Task: estimate the HISS result for the (110) facet of cubic Y-Sc-Ir-Ni compound YScIrNi in F4̄3m (6.9 Å film).
Answer: calculated bandgap energy 0.00 eV

Q: What does SOGGA give for monoclinic cerium yttrium rhodium phosphide (CeY₃Rh₄P₄) in C2 (remark: doubtful: it includes the strain energy of another functional's geometry)?
A: The enthalpy of mixing ΔH_mix from the I41md end members YRhP and CeRhP is 0.167 meV atom⁻¹.

Task: estimate the MACE-MPA-0 (machine-learned potential) result for tetragonal Ba-Ca-Mg compound Ba₆CaMg in I4/mmm (remark: without LO-TO splitting).
Answer: ω_max(Γ) 128 1/cm

Q: What does LDA give for a substitutional Bi impurity at the Se site (Bi_Se) (site 1 of 4) in trigonal HfSeTe in P3m1 (1 in 16) (remark: doubtful: it includes the strain energy of another functional's geometry)?
A: The energy of substitution is 2.48 eV.

Task: estimate the BEEF-vdW result for a neutral Mg vacancy (V_Mg) (next to 1 Al, 10 Mg and 1 Sn) in trigonal Mg-Al-Sn compound Mg₁₄AlSn in P312 (48-atom cell, from the pure elements) (remark: doubtful: it includes the strain energy of another functional's geometry).
Answer: formation energy E_f 0.64 eV

Task: estimate the r2SCAN+SOC result for a substitutional Ge impurity at the Al site (Ge_Al) (site 3 of 3) in rhombohedral Au-Al compound Au₈Al₃ in R3̄c (1 in 12).
Answer: density of states within about 0.4 eV of the Fermi energy 0.209 states/eV per atom

Task: estimate the optB88-vdW result for the (110) facet of tetragonal scandium titanium nitride (Sc₄TiN₅) in I4/mmm (6.6 Å film).
Answer: vacuum work function 2.94 eV

Task: estimate the r2SCAN result for orthorhombic Ti-Ni compound TiNi in Cmcm.
Answer: calculated bandgap energy 0.00 eV
In the lab, TiNi (austenite, Pm-3m) shows a band gap of 0 eV (metallic, no gap).

Task: estimate the PBEsol result for a (010)-oriented slab of Mo-Cr compound MoCr (about 11 Å thick ({110} on the underlying cubic axes), with V for the outermost Cr).
Answer: density of states within about 0.2 eV of the Fermi energy 0.875 states/eV per atom

Task: estimate the rVV10 result for a substitutional Pd impurity at the Au site (Pd_Au) in orthorhombic sodium gold germanide (NaAuGe) in Imm2 (1 in 8) (remark: doubtful: it includes the strain energy of another functional's geometry).
Answer: energy of substitution 0.13 eV

Q: What does rMS-RPBEl give for a substitutional Cu impurity at the Al site (Cu_Al) (11-fold site) in rhombohedral Ni-Zn-Al compound Ni₆ZnAl₈ in R3̄ (1 in 16) (remark: doubtful: it includes the strain energy of another functional's geometry)?
A: The energy of substitution is 1.43 eV.

Q: What does MS-PBEl give for the (112̄0) facet of rhombohedral Ag-Ga-Al compound Ag₂GaAl₄ in R3̄m (4.5 Å film) (remark: doubtful: it includes the strain energy of another functional's geometry)?
A: The surface energy γ is 0.93 J/m2.

Task: estimate the SCAN+rVV10 result for a substitutional Cl impurity at the Se site (Cl_Se) (site 4 of 4) in trigonal CrTa₂Se₄Te₂ in P3m1 (6.25% Cl) (remark: doubtful: the cells may be in different spin or electronic states, so their differences needn't come from the stated change).
Answer: total magnetic moment per cell 11.73 μB

Q: What does r2SCAN+D3(BJ) give for the (001) facet of cubic molybdenum zinc nitride (Mo₃Zn₂N) in P4₁32 (8.4 Å film)?
A: The calculated bandgap energy is 0.00 eV.

Q: What does PET-MAD-S 1.6 (machine-learned potential) give for a neutral Ge vacancy (V_Ge) (site 4 of 8) in triclinic Ge₈SSe₆Te in P1 (32-atom cell, from the pure elements)?
A: The formation energy E_f is -0.18 eV.

Task: estimate the HSE12 result for a neutral W-on-Nb antisite (W_Nb) (site 2 of 4) in triclinic Nb-W compound Nb₄W₃ in P1 (35-atom cell).
Answer: density of states within about 0.4 eV of the Fermi energy 0.617 states/eV per atom

Q: What does HSE06 give for the (010) facet of monoclinic hafnium zirconium sulfide (HfZr₃S₆) in C2/m (21.3 Å film)?
A: The density of states within about 0.2 eV of the Fermi energy is 0.269 states/eV per atom.

Task: estimate the r2SCAN result for a neutral O vacancy (V_O) (next to 3 Al and 1 Mg) in rhombohedral magnesium gallium aluminum oxide (Mg₂GaAl₃O₈) in R3m (56-atom cell).
Answer: avg. 1NN radial relaxation around the defect (+ outward, − inward) -0.034 angstrom and maximum atomic displacement in the host lattice 0.134 angstrom

Task: estimate the TASK result for a neutral Se vacancy (V_Se) (site 4 of 4) in triclinic Zr₃HfS₄Se₄ in P1 (24-atom cell).
Answer: highest spin moment of any atom 0.356 μB

Task: estimate the r2SCAN result for rhombohedral Be-Ni-Zn compound Be₆NiZn in R3̄m.
Answer: enthalpy of formation -0.08 eV per atom

Task: estimate the r2SCAN result for the (11-20) surface of InAl2P2Sb in P3m1 (8.1 Å film).
Answer: CBM depth below vacuum 4.03 eV

Q: What does AM05 give for a neutral Br interstitial in CsMgBr3 in P63/mmc (30-atom cell, from the pure elements) (remark: doubtful: it includes the strain energy of another functional's geometry)?
A: The formation energy E_f is 1.34 eV.

Task: estimate the r2SCAN result for Re substituting for Fe in FeSi in Pm-3m (1 in 16).
Answer: length of lattice vector a 2.746 angstrom, average nearest-neighbor distance at the 8-coordinate dopant site 2.431 angstrom and relative change in volume per atom 2.125 %

Q: What does PBEsol give for a substitutional Na impurity at the Ba site (Na_Ba) in orthorhombic BaCO₃ in Ama2 (1 in 6)?
A: The average nearest-neighbor distance at the 6-coordinate dopant site is 2.641 angstrom and the relative change in volume per atom is -2.365 %.